Calculated properties

Ba2PBr [R-3m]
functional: r2SCAN+rVV10
change of the mean refractive index with pressure: 30.17 10⁻³ per GPa
largest stress-optic coefficient: 15.15 per TPa
largest acousto-optic figure of merit for longitudinal sound: 48.79 10⁻¹⁵ s³/kg
largest Brillouin figure n⁷p²/ρv: 872 10⁻⁹ m² s/kg

Sr4CoTaO8 [No. 65]
functional: r2SCAN, of the electrons alone, at long wavelengths
refractive index: 2.140
birefringence: 0.051

MgPd2Sn [No. 225], wavelength: 633, thickness: 10
functional: GGA-PBE
yellowness b*: -21
chroma C*: 23
share of sunlight that a flat surface absorbs: 33 %
share of daylight that a film 10 nm thick passes: 59 %
width of the hyperbolic range of photon energy: 0.00 eV

NaB6 [No. 221]
functional: PBEsol with the coupling to phonons
Sommerfeld coefficient γ: 3.12 mJ/(mol K²)

MgBeSi [No. 194]
functional: r²SCAN
density: 2.20 g/cm³
cohesive energy: 3.39 eV/atom
states at Fermi level: 0.127 per eV per atom

CaRu2P2 [I4/mmm], wavelength: 633, thickness: 10
functional: r2SCAN, for the best-conducting or the mean polarisation
energy of the lowest plasmon for the best-conducting or the mean polarisation: 20.27 eV

K4H3(OH) [No. 8]
functional: rev-vdW-DF2
energy above competing phases: 10 meV/atom

RbSbO2 [No. 11]
functional: HSE06+D3
net magnetic moment: 0.0 μB per atom